| formula | system | method | remark | net growth per cycle (GPC) of Hf at 400 °C [atoms/nm²] | net growth per cycle (GPC) of Si at 400 °C [atoms/nm²] |
|---|---|---|---|---|---|
| HfSi grown by three-step thermal ALD on Si-terminated HfSi(210) (indexed with b < c < a) from HfF4, Si2Cl6 and H2 in that order | doses: 10 Pa for 2 s then 100 Pa for 10 s then 100 Pa for 10 s, with 5 s purges | a mean-field microkinetic model on RPBE//rev-vdW-DF2 (worse than guessing on published processes) | this model missed its lab check; some by-products' volatility is assumed; no growth of HfSi; that may be false, as this functional puts deposition too far uphill | 0.00 | 0.00 |